compound  space group  theory  result
monoclinic Na₂BiPuS₄  P2/m  r2SCAN  average electron effective mass 25.00 m_0
tetragonal Y₅ZnS₄  I4/m  r2SCAN  colour parameter L* 73; a* (CIELAB colour) 2; CIELAB b* (+ yellow, − blue) 12; chroma in the CIE L*a*b* colour space 12
orthorhombic Ba₃Pd₂P₃  Cmcm  r2SCAN+rVV10  average imaginary part of the interband relative permittivity (800–2500 nm) 7.4
orthorhombic Nb₁₂IrIn₃  Pmmm  r2SCAN  average partial charge on niobium by Bader partitioning 0.38 e; average partial charge on iridium by Bader partitioning -2.13 e; average partial charge on indium by Bader partitioning -0.82 e